Simulation summary

[HSEsol] Cs₂Au₂Sn in Fdd2, #43: calculated least direct gap = 0.83 eV, calculated band gap with spin-orbit coupling = 0.71 eV, density = 7.13 g/cm³, energy above competing phases = -35 meV/atom
[r2SCAN meta-GGA] NaLi₄Sc₆Cr₃O₆(CO₃)₁₀ in P1̄, #2: volume = 10.3 Å³/atom
[r2SCAN meta-GGA] Ba₂Nb₂O₅ in I4/mmm, #139: density = 6.46 g/cm³, energy above competing phases = 43 meV/atom, cohesive energy = 6.33 eV/atom, states at Fermi level = 0.25 per eV per atom
[r2SCAN meta-GGA] α-Al2O3 in R-3c, (0001) surface: ionization energy = 6.63 eV
[r2SCAN+U+rVV10] Bi2Co2O5 in Pc: largest atomic moment = 2.49 μB, magnetisation = 0.00 T, lead of parallel spins over the best other order = -31 meV per magnetic atom
[r2SCAN meta-GGA] GaRuNbO₆ in Pnc2, #30: density = 6.23 g/cm³, energy above competing phases = 88 meV/atom, cohesive energy = 5.64 eV/atom
[r2SCAN meta-GGA] TcAlC₂ in P6₃/mmc, #194, (101̄0) surface: surface energy = 2.84 J/m2
[r2SCAN+DMFT at 600 K with a fixed double counting, paramagnetic] FePd₂Cd in P4/mmm, #123, double counting: fixed, bands: r2scan, kelvin: 600: paramagnet's gap by DMFT = 0.0 eV, paramagnet's largest lasting local moment along one axis by DMFT = 2.86 μB, largest instantaneous local moment along one axis by DMFT = 2.94 μB
[rev-vdW-DF2] PoTeSe in P2₁2₁2₁, #19: formation energy = 0.04 eV/atom
[r2SCAN+U] SrCo₂GeO₆ in R3̄, #148: density = 5.09 g/cm³, energy above competing phases = -15 meV/atom
[r2SCAN meta-GGA] VCoRuSi in P4/nmm, #129, (312) surface: work function = 4.38 eV
[r2SCAN+U] MnSc₂O₄ in Fd3̄m, #227: gain of the lowest order found, collinear or not, over the try's own = 0.0 meV per magnetic atom, gain of a non-collinear order with the crystal held = 0.0 meV per magnetic atom, gain of a non-collinear order over the lowest collinear one = 0.0 meV per magnetic atom, gain of a non-coplanar order over the lowest flat or collinear one = 0.0 meV per magnetic atom, lead of the lowest order, collinear or not, over parallel spins = 6 meV per magnetic atom, magnetisation with spins free to turn = 0.00 T